First-principles data

* monoclinic GaAl7N8 (Cm), phosphorus incorporated on the aluminum sublattice (P_Al), ordered alloy, Wyckoff position 4b, coordinated by 4 N at an average distance of 1.89 Å: hybrid DFT (HSE06) minimum P–N interatomic distance in charge state +2 1.68 Å, off-centre displacement of the P atom at charge +2 0.01 Å, minimum P–N interatomic distance in charge state 0 1.76 Å, off-centre displacement of the P atom at charge 0 0.09 Å, minimum P–N interatomic distance in charge state -2 1.82 Å, off-centre displacement of the P atom at charge -2 0.58 Å
* orthorhombic silicon carbodiimide nitride (Aea2), phosphorus incorporated on the silicon sublattice (P_Si): DD-RSH-CAM minimum P–N interatomic distance in charge state +1 1.60 Å, off-centre displacement of the P atom at charge +1 0.03 Å, minimum P–N interatomic distance in charge state -1 1.72 Å, off-centre displacement of the P atom at charge -1 0.46 Å
* hexagonal gallium(III) nitride, phosphorus in an interstitial position (P_i): hybrid DFT (HSE06) (remark: the guest may have taken a host atom's site) minimum P–N interatomic distance in charge state +5 1.67 Å